First-principles data

ωB97M-V//r²SCAN+rVV10 run on non-crystalline HfO2 with an areal fluorine density of 6.7 atoms nm⁻², reaction Ru(tmm)(CO)3 → Ru(tmm)(CO)2* + CO (Ru(tmm)(CO)3 = tricarbonyl(trimethylenemethane)ruthenium) at a full inhibitor layer of aniline (bound by aniline → aniline*; 3.3 per nm²), 1.19 nm² of surface per supercell (remark: not checked against measurements; from a constrained structure, not a true saddle; one patch of a glass that a learned potential made; the slab has a lower form) finished: transition-state energy (relative to the separated reactants) = 1.63 eV, activation barrier (from the adsorbed state) = 2.32 eV, shift of the transition-state energy by the inhibitor (inhibited less uninhibited surface, each at its best site) = 0.89 eV